Computed values

[r²SCAN] Pd at the Σ9 (111)/(-1-15)[1-10] ATGB of fcc Cu, one impurity atom per 1.00 nm² (remark: only its sign was checked against measurements): Δ(2γ_int) per solute atom in the Rice-Wang model, solute in the as-cleaved position (negative = embrittling) = 0.06 eV, work of separation with solute minus that without, per area (solute not moved to another surface site after cleavage) = 0.01 J/m^2